When an N atom (bonded to 2 C, and to Si of the surface) of intact adsorbed pyridine on clean p(2×2)-reconstructed Si$_{0.5}$Ge$_{0.5}$(100) surface with asymmetric dimers (coverage 0.82 × 10¹⁴ cm⁻²) is calculated with r2SCAN on r2SCAN+rVV10 geometries (remark: one random arrangement of the alloy), the net Bader charge of the nitrogen atom in the ground state is -1.54 e.

We ran r2SCAN on a N self-interstitial in wurtzite GaN in P6$_3$mc, hexagonal (charge -1, atom: N with 1 N at 1.45 Å and 2 Ga at 1.82 Å, bonded to the defect's own N) and found that its net Bader charge on N in the ground state is -1.12 e and its shift in the QTAIM atomic charge of N from its value in the defect-free crystal is 0.49 e.

When an N atom (in C9H24N3Zr; bonded to 2 C and Zr) of the adsorbed product of the step O-H* + Zr(NEtMe)4 → O-Zr(NEtMe)3* + HNEtMe on hydroxylated monoclinic ZrO2(-111), with 4.5 bridging OH per nm² (coverage 0.75 per nm²) is calculated with r2SCAN on r2SCAN+rVV10 geometries (remark: the product may have lower forms), the net Bader charge of the nitrogen atom in the ground state is -1.30 e, the atoms-in-molecules (AIM) charge on N with the core vacancy present and its charge counted is -1.22 e and the Bader electron gain ΔN of the adsorbate in response to core ionization (overestimates the transferred charge) is 0.21.

We ran r2SCAN on r2SCAN+rVV10 geometries on an N atom (in Cl2H3HfN2; bonded to H, N and Hf) of the adsorbed product of the step N-HfCl3* + N2H4 → N-HfCl2(NHNH2)* + HCl (earlier: HfCl4 binds at N-H and loses Cl as HCl) on NH$_2$- and NH-covered beta-phase Si$_3$N$_4$(0001) (6.0 and 6.0 per nm², respectively) (coverage 0.67 × 10¹⁴ cm⁻²) (remark: the product may have lower forms) and found that its net Bader charge of the nitrogen atom in the ground state is -0.89 e, its atoms-in-molecules (AIM) charge on N with the core vacancy present and its charge counted is -0.85 e and its Bader electron gain ΔN of the adsorbate in response to core ionization (overestimates the transferred charge) is 0.23.

When a substitutional O impurity at the N site complexed with a substitutional Mg impurity at the Al site in w-AlN (charge state 0) is calculated with r2SCAN, the N Bader charge averaged over 2 atoms located 3.6 Å from the center of the defect is -2.40 e, the N Bader charge averaged over 2 atoms located 3.9 Å from the center of the defect is -2.40 e and the Al Bader charge averaged over 2 atoms located 4.0 Å from the center of the defect is 2.40 e.

We ran r2SCAN on r2SCAN+rVV10 geometries on an N atom (bonded to H and 2 B; one of 3 alike) of gaseous borazine (isolated molecule) and found that its net Bader charge of the nitrogen atom in the ground state is -1.91 e and its atoms-in-molecules (AIM) charge on N with the core vacancy present and its charge counted is -1.52 e.

We ran r2SCAN on r2SCAN+rVV10 geometries on an N atom (bonded to 2 C and Hf, and to W of the surface; one of 3 alike) of intact adsorbed Hf(NMe2)4 on clean W(110) (coverage 0.88 × 10¹⁴ cm⁻²) (remark: at best metastable, as a reacted form is lower) and found that its net Bader charge of the nitrogen atom in the ground state is -1.30 e, its atoms-in-molecules (AIM) charge on N with the core vacancy present and its charge counted is -1.22 e, its Bader electron gain ΔN of the adsorbate in response to core ionization (overestimates the transferred charge) is 0.57 and its spread of the N 1s initial-state shifts across like atoms (highest minus lowest) is 0.22 eV.

We ran r2SCAN on r2SCAN+rVV10 geometries on an N atom (bonded to 2 C and Ta; one of 3 alike) of gaseous (tert-butylimido)tris(ethylmethylamido)tantalum (Ta(NtBu)(NEtMe)3) (in the isolated-molecule limit) and found that its net Bader charge of the nitrogen atom in the ground state is -1.29 e, its atoms-in-molecules (AIM) charge on N with the core vacancy present and its charge counted is -1.19 e and its spread of the N 1s initial-state shifts across like atoms (highest minus lowest) is 0.28 eV.

When an N atom (bonded to H and 2 C, and to Al of the surface) of intact adsorbed HNMe2 on amorphous Al$_2$O$_3$ with 7.2 OH groups/nm² (coverage 0.90 × 10¹⁴ cm⁻²) is calculated with r2SCAN on r2SCAN+rVV10 geometries (remark: one small patch, and a learned potential made the glass; the surface is metastable, as it has a lower form), the net Bader charge of the nitrogen atom in the ground state is -1.25 e, the atoms-in-molecules (AIM) charge on N with the core vacancy present and its charge counted is -1.23 e and the Bader electron gain ΔN of the adsorbate in response to core ionization (overestimates the transferred charge) is 0.12.

When an N atom (bonded to 5 Ti at 2.04 to 2.18 Å and 1 Hf at 2.68 Å; in the electrode's outer plane) in a stack of TiN(001)–monoclinic HfO$_2$(010)–TiN(001) sandwich structure is calculated with r2SCAN (remark: one small model of the interface; the stack has a lower, rebuilt form), the ground-state net Bader charge on the nitrogen atom is -1.77 e.

When an N atom (bonded to 2 C, and to Cu of the surface) of intact adsorbed imidazole on bare Cu(111) (coverage 1.14 per nm²) is calculated with r2SCAN on r2SCAN+rVV10 geometries (remark: the hole is probably overscreened in this small cell), the atoms-in-molecules (AIM) charge on N with the core vacancy present and its charge counted is -1.20 e and the Bader electron gain ΔN of the adsorbate in response to core ionization (overestimates the transferred charge) is 0.63.

When an N atom (bonded to 6 Ti at 2.09 to 2.15 Å; 4.3 Å into the electrode from the electrode's outer plane) in a stack of monoclinic ZrO2(010) between TiN(001) electrodes with 5.5 more O per nm² is calculated with r2SCAN (remark: one small model of the interface), the ground-state net Bader charge on the nitrogen atom is -1.85 e.

When an N atom (bonded to 2 H and C) of intact adsorbed aniline on bare NiSi(010), in the setting Pnma, whose b is the shortest axis (coverage 0.89 per nm²) is calculated with r2SCAN on r2SCAN+rVV10 geometries (remark: the thin slab distorts; the surface is metastable, as it has a lower form), the net Bader charge of the nitrogen atom in the ground state is -1.36 e, the atoms-in-molecules (AIM) charge on N with the core vacancy present and its charge counted is -1.36 e and the Bader electron gain ΔN of the adsorbate in response to core ionization (overestimates the transferred charge) is 0.65.

We ran r2SCAN on r2SCAN+rVV10 geometries on an N atom (in C2CoNO3; bonded to O and Co) of reacted Co(CO)3(NO) (split into C2CoNO3 (on Rh) and CO (on Rh)) on clean Rh(111) (coverage 1.01 × 10¹⁴ cm⁻²) (remark: other products may be lower) and found that its net Bader charge of the nitrogen atom in the ground state is 0.28 e, its atoms-in-molecules (AIM) charge on N with the core vacancy present and its charge counted is -0.30 e and its Bader electron gain ΔN of the adsorbate in response to core ionization (overestimates the transferred charge) is 1.01.

We ran r2SCAN on r2SCAN+rVV10 geometries on an N atom (in C6H18HfN3; bonded to 2 C and Hf; accepting an H bond from O; one of 3 alike) of the adsorbed product of the step O-H* + Hf(NMe2)4 → O-Hf(NMe2)3* + HNMe2 on hydroxylated MgO(111) surface with 13.1 bridging OH groups per nm² (coverage 1.09 × 10¹⁴ cm⁻²) (remark: the product may have lower forms) and found that its net Bader charge of the nitrogen atom in the ground state is -1.30 e, its atoms-in-molecules (AIM) charge on N with the core vacancy present and its charge counted is -1.20 e, its Bader electron gain ΔN of the adsorbate in response to core ionization (overestimates the transferred charge) is 0.16 and its spread of the N 1s initial-state shifts across like atoms (highest minus lowest) is 0.22 eV.

We ran r2SCAN on one additional N atom incorporated in an amorphous Ta$_4$N$_5$ matrix (single-cell value, topmost saddle of the optimal percolation path, neighbors Ta (1.87 Å), Ta (1.93 Å), Ta (2.06 Å)) (remark: a learned potential made the glass) and found that its Bader charge Q$_B$ of nitrogen is -1.32 e, its N partial volume (approx.) is 8.9 Å³ and its maximum host-atom displacement d$_{max}$ (found for tantalum) is 0.42 Å.